Computed values

We ran PBEsol on the (120) surface plane of V3N2 (No. 31) and found that its specific surface energy is 2.73 J/m².